Simulation summary

Within r²SCAN+rVV10, a surface Ti atom (bonded to 5 O, and to O of the adsorbate; 1.5 Å below the adsorbate-free surface's top heavy atom) beside the adsorbed product of the step O-Ti(OiPr)3* + H2O → O-Ti(OH)(OiPr)2* + iPrOH (earlier: Ti(OiPr)4 binds at O-H and loses OiPr as iPrOH) on hydroxyl-covered anatase TiO2(001) with a terminal OH density of 4.7 × 10¹⁴ cm⁻² (areal coverage of 0.78 per square nanometer) (remark: the real surface's full reconstruction is left out; the product may have lower forms) is found to have a shortest bond length Ti-O of 1.79 Å, a longest bond length Ti-O of 2.13 Å and a bond length Ti-O (to the adsorbate) of 1.97 Å.